[r²SCAN] strontium aluminum nitride (Sr3Al2N4) in C2/c, no. 15: electron density of states mass = 1.7 m_e, effective density of conduction states at 300 K = 5.6e+19 per cm³, distance to the next conduction band = 0.06 eV, hole mass = 1.6 m_e, hole density of states mass = 3.0 m_e, effective density of valence states at 300 K = 1.3e+20 per cm³
[r²SCAN] Na2MgThS4 in P2/m: electron density of states mass = 1.4 m_e, effective density of conduction states at 300 K = 4e+19 per cm³, distance to the next conduction band = 0.97 eV, hole mass = 1.6 m_e, hole density of states mass = 2.8 m_e, effective density of valence states at 300 K = 1.2e+20 per cm³
[r²SCAN] cesium potassium molybdenum oxide (CsKMo3O10) in P-1, no. 2: electron density of states mass = 14 m_e, effective density of conduction states at 300 K = 1.4e+21 per cm³, distance to the next conduction band = 0.00 eV, hole mass = 17 m_e, hole density of states mass = 13 m_e, effective density of valence states at 300 K = 1.2e+21 per cm³
[r²SCAN] Na2TlAlO4 in I-4: electron density of states mass = 0.44 m_e, effective density of conduction states at 300 K = 7.4e+18 per cm³, hole mass = 3.4 m_e, hole density of states mass = 6.0 m_e, effective density of valence states at 300 K = 3.6e+20 per cm³, distance to the next valence band = 0.13 eV
[r2SCAN+U] Li2WSi2O7 in P-1, no. 2: electron density of states mass = 17 m_e, effective density of conduction states at 300 K = 1.8e+21 per cm³, distance to the next conduction band of its spin = 0.96 eV, hole mass = 4.5 m_e, hole density of states mass = 7.8 m_e, effective density of valence states at 300 K = 5.5e+20 per cm³
[r2SCAN+U] magnesium vanadium oxide (MgV5O10) in P1, no. 1: electron density of states mass = 5.9 m_e, effective density of conduction states at 300 K = 3.6e+20 per cm³, distance to the next conduction band of its spin = 0.07 eV, distance to the conduction bottom of the other spin = 0.73 eV, hole mass = 4.4 m_e, hole density of states mass = 3.4 m_e
[r²SCAN] lithium dysprosium scandium selenide (Li4DySc3Se8) in R-3m, no. 166: electron density of states mass = 1.2 m_e, effective density of conduction states at 300 K = 3.5e+19 per cm³, distance to the next conduction band = 0.00 eV, hole mass = 0.68 m_e, hole density of states mass = 1.8 m_e, effective density of valence states at 300 K = 6e+19 per cm³
[r2SCAN+rVV10] SrTeSe2 in P1, no. 1: electron density of states mass = 1.2 m_e, effective density of conduction states at 300 K = 3.4e+19 per cm³, distance to the next conduction band = 0.22 eV, hole mass = 0.52 m_e, hole density of states mass = 1.3 m_e, effective density of valence states at 300 K = 3.8e+19 per cm³
[r2SCAN+rVV10] UH2Cl2 in R-3m, no. 166: electron density of states mass = 6.5 m_e, effective density of conduction states at 300 K = 4.2e+20 per cm³, distance to the next conduction band of its spin = 0.28 eV, distance to the conduction bottom of the other spin = 0.89 eV, hole mass = 2.7 m_e, hole density of states mass = 3.7 m_e
[r²SCAN] strontium calcium zirconium oxide (SrCaZr2O6) in Cmmm, no. 65: electron density of states mass = 1.0 m_e, effective density of conduction states at 300 K = 2.5e+19 per cm³, distance to the next conduction band = 0.00 eV, hole mass = 1.6 m_e, hole density of states mass = 2.4 m_e, effective density of valence states at 300 K = 9.3e+19 per cm³
[r2SCAN+rVV10] potassium thallium chloride (K5TlCl6) in C2/m, no. 12: electron density of states mass = 1.0 m_e, effective density of conduction states at 300 K = 2.6e+19 per cm³, distance to the next conduction band = 0.48 eV, hole mass = 7.2 m_e, hole density of states mass = 8.1 m_e, effective density of valence states at 300 K = 5.7e+20 per cm³
[r²SCAN] Ag2Bi2PdO6 in C2/m: electron density of states mass = 0.86 m_e, effective density of conduction states at 300 K = 2e+19 per cm³, distance to the next conduction band = 0.84 eV, hole mass = 2.0 m_e, hole density of states mass = 5.7 m_e, effective density of valence states at 300 K = 3.4e+20 per cm³
[r2SCAN+U] Li4MnV3O8 in C2/m: electron density of states mass = 6.7 m_e, effective density of conduction states at 300 K = 4.4e+20 per cm³, distance to the next conduction band of its spin = 0.44 eV, distance to the conduction bottom of the other spin = 0.16 eV, hole mass = 3.8 m_e, hole density of states mass = 3.2 m_e
[r2SCAN+rVV10] Be(NH3)4Cl2 in Pna21, no. 33: electron density of states mass = 0.46 m_e, effective density of conduction states at 300 K = 7.8e+18 per cm³, distance to the next conduction band = 1.24 eV, hole mass = 18 m_e, hole density of states mass = 16 m_e, effective density of valence states at 300 K = 1.7e+21 per cm³
[r²SCAN] TiP4O12 in C2/c: electron density of states mass = 11 m_e, effective density of conduction states at 300 K = 9.6e+20 per cm³, distance to the next conduction band = 0.10 eV, hole mass = 11 m_e, hole density of states mass = 7.8 m_e, effective density of valence states at 300 K = 5.5e+20 per cm³
[r²SCAN] Dy(IO3)3 in P21/c: electron density of states mass = 6.7 m_e, effective density of conduction states at 300 K = 4.3e+20 per cm³, distance to the next conduction band = 0.00 eV, hole mass = 3.9 m_e, hole density of states mass = 3.9 m_e, effective density of valence states at 300 K = 1.9e+20 per cm³
[r²SCAN] lithium calcium plutonium oxide (LiCa2PuO6) in P21/c, no. 14: electron density of states mass = 4.2 m_e, effective density of conduction states at 300 K = 2.2e+20 per cm³, distance to the next conduction band of its spin = 0.00 eV, distance to the conduction bottom of the other spin = 0.15 eV, hole mass = 2.3 m_e, hole density of states mass = 2.0 m_e
[r2SCAN+rVV10] sodium bismuth indium chloride (Na2BiInCl6) in R3, no. 146: electron density of states mass = 11 m_e, effective density of conduction states at 300 K = 9.1e+20 per cm³, distance to the next conduction band = 0.02 eV, hole mass = 5.2 m_e, hole density of states mass = 8.9 m_e, effective density of valence states at 300 K = 6.7e+20 per cm³
[r2SCAN+rVV10] C24H26N4O14Zn in P-1, no. 2: electron density of states mass = 13 m_e, effective density of conduction states at 300 K = 1.2e+21 per cm³, distance to the next conduction band = 0.05 eV, hole density of states mass = 16 m_e, effective density of valence states at 300 K = 1.5e+21 per cm³, distance to the next valence band = 0.34 eV
[r2SCAN+rVV10] sodium thallium tin bromide (Na2TlSnBr6) in R3, no. 146: electron density of states mass = 7.2 m_e, effective density of conduction states at 300 K = 4.8e+20 per cm³, distance to the next conduction band of its spin = 2.93 eV, hole mass = 3.2 m_e, hole density of states mass = 2.5 m_e, effective density of valence states at 300 K = 1e+20 per cm³
[r2SCAN+rVV10] bismuth manganese selenide (Bi4MnSe7) in C2/m, no. 12: electron density of states mass = 0.22 m_e, effective density of conduction states at 300 K = 2.6e+18 per cm³, distance to the next conduction band of its spin = 0.36 eV, hole mass = 1.2 m_e, hole density of states mass = 2.1 m_e, effective density of valence states at 300 K = 7.4e+19 per cm³
[r2SCAN+U] brannerite-type MnV2O6: electron density of states mass = 3.9 m_e, effective density of conduction states at 300 K = 2e+20 per cm³, distance to the next conduction band of its spin = 0.10 eV, distance to the conduction bottom of the other spin = 0.19 eV, hole mass = 1.5 m_e, hole density of states mass = 1.4 m_e
[r2SCAN+rVV10] cesium europium chloride (CsEu2Cl5) in I4/mcm, no. 140: electron density of states mass = 0.83 m_e, effective density of conduction states at 300 K = 1.9e+19 per cm³, distance to the next conduction band of its spin = 0.58 eV, distance to the conduction bottom of the other spin = 0.67 eV, hole density of states mass = 49 m_e, effective density of valence states at 300 K = 8.6e+21 per cm³
[r2SCAN+rVV10] potassium copper plutonium selenide (KCuPuSe3) in Cmcm, no. 63: electron density of states mass = 7.5 m_e, effective density of conduction states at 300 K = 5.2e+20 per cm³, distance to the next conduction band of its spin = 0.00 eV, hole mass = 2.7 m_e, hole density of states mass = 4.1 m_e, effective density of valence states at 300 K = 2.1e+20 per cm³